Calculated properties

Formula & Symmetry & Theory & net magnetization [μB per atom] \\
\hline
Hf$_2$Cr$_3$CN$_4$ & No. 166 & LDA & 0.77 \\